Compound	Case	Method	Remark	Harm. freq. [cm^-1]	Anharmonic frequency (Morse estimate) [cm^-1]	Harmonic frequency ω of the deuterated analog (D for H) [cm^-1]
amorphous SiO2 with 4.1 OH per nm²	band of the symmetric C-H stretch of CH2 bonded to two C (mixed with the symmetric C-H stretch of CH3 bonded to C; one mode per cell) at the reacting site before the step O-H* + O-Si(nPr)Cl2* → (O)2Si(nPr)Cl* + HCl (earlier: Si(nPr)Cl3 binds at O-H and loses Cl as HCl), 1.5 nm² cell	r²SCAN+rVV10	such values missed their lab check in r2SCAN+rVV10; one small patch, and a learned potential made the glass	3015	2886	2196